First-principles data

ScNiGa$_{2}$/CdZnTe$_{2}$(110) Schottky junction / r2SCAN / interface energy 0.52 J/m²